First-principles data

orthorhombic TaLi3O4 (Pmn21, no. 31), at 5 GPa by PBEsol -> directional harmonic mean hole mass ⟨1/mh*⟩⁻¹ 2.056 m_0
MgSnP2O8 (C2/m), +1% biaxial strain in the (010) plane, other dimensions held by r²SCAN (remark: doubtful) -> directional harmonic mean hole mass ⟨1/mh*⟩⁻¹ 2.069 m_0
monoclinic V2GaAlO8 (Cm, no. 8) by r²SCAN (remark: doubtful: two programs disagree under PBEsol) -> directional harmonic mean hole mass ⟨1/mh*⟩⁻¹ 2.541 m_0
monoclinic Ga2InTe3 (C2/m, no. 12) by r²SCAN+D3(BJ) -> directional harmonic mean hole mass ⟨1/mh*⟩⁻¹ 0.422 m_0